DFT results

crystal; symmetry; case; functional; result
CsNaMnO2; Cccm; -; PBE+U; "lattice parameter a 9.920 Å; unit-cell parameter b 10.51 Å; c 6.999 Å"
ordered In0.5Ga0.5Se; -; free-standing 2D crystal; DFT-PBEsol; "lattice parameter a 3.862 Å; mean distance to the closest neighbouring atom 2.554 Å; thickness excluding van der Waals radii 5.095 Å"
Zn3Ba2O5; Immm; at 4 GPa; DFT-PBE; "lattice parameter a 3.628 Å; unit-cell parameter b 4.273 Å; c 18.55 Å; calculated density 6.363 g cm⁻³; mean distance to the closest neighbouring atom 2.163 Å; mean bond length between the Ba site and its 8 nearest neighbours 2.818 Å"
Bi2NdLa; R-3m; -3% (0001) biaxial strain; DFT-PBE; "lattice parameter a 4.523 Å; c 23.71 Å; calculated density 8.314 g cm⁻³; mean distance to the closest neighbouring atom 3.264 Å; minimum distance from La to its nearest neighbors 3.297 Å; maximum first-shell La–neighbour separation r_max 3.297 Å"
Mg2MnTa2O8; C2/c; -; PBE+U; "lattice parameter a 19.45 Å; unit-cell parameter b 6.034 Å; c 5.222 Å; interaxial angle β in the conventional cell 90.50 °"
InBiP2; Cm; -; DFT-PBEsol; "lattice parameter a 15.23 Å; unit-cell parameter b 4.043 Å; c 9.714 Å; calculated density 6.436 g cm⁻³; mean distance to the closest neighbouring atom 2.603 Å; interaxial angle β in the conventional cell 93.24 °"
HfZrTi2Si2Ge2; Pm; -3% biaxial strain in the (100) plane; DFT-r2SCAN; "lattice parameter a 7.008 Å; unit-cell parameter b 3.646 Å; c 10.07 Å; calculated density 7.316 g cm⁻³; mean distance to the closest neighbouring atom 2.525 Å; minimum distance from Ti to its nearest neighbors 2.544 Å"
In3GaSbAs3; R3m; -; DFT-PBE; "lattice parameter a 4.385 Å; c 42.87 Å; calculated density 5.309 g cm⁻³; mean distance to the closest neighbouring atom 2.634 Å; minimum distance from As to its nearest neighbors 2.492 Å; maximum first-shell As–neighbour separation r_max 2.684 Å"
Ga3Co14Sm2B2; C2/m; -; DFT-PBE; "lattice parameter a 9.653 Å; unit-cell parameter b 8.632 Å; c 6.442 Å; interaxial angle β in the conventional cell 98.80 °"
Sn4VS9Se; P3m1; -; PBE+D3(BJ); "lattice parameter a 3.609 Å; c 28.83 Å; calculated density 4.562 g cm⁻³; mean distance to the closest neighbouring atom 2.545 Å"
MgLiO2; P4/mmm; at 10 GPa; DFT-PBEsol; "lattice parameter a 3.791 Å; c 2.601 Å; calculated density 2.810 g cm⁻³; mean distance to the closest neighbouring atom 1.996 Å; mean bond length between the O site and its 2 nearest neighbours 1.895 Å"
GeSb2SeTe3; Imm2; -; DFT-PBE; "lattice parameter a 5.970 Å; unit-cell parameter b 6.117 Å; c 12.49 Å; calculated density 5.663 g cm⁻³; mean distance to the closest neighbouring atom 2.798 Å"